According to HSE06 + spin-orbit coupling, the interface of In₀.₃₁₂₅Al₀.₃₇₅Ga₀.₃₁₂₅As with InP grown on InP(001) has a CBO (InP − In₀.₃₁₂₅Al₀.₃₇₅Ga₀.₃₁₂₅As) of -0.103 eV, a VBO (In₀.₃₁₂₅Al₀.₃₇₅Ga₀.₃₁₂₅As − InP) of 0.303 eV, a calculated band gap of In₀.₃₁₂₅Al₀.₃₇₅Ga₀.₃₁₂₅As of 1.18 eV and a calculated band gap of InP of 1.38 eV.
According to r²SCAN, NbC on AlSb(001) has an areal energy density of the interface of 1.24 J/m².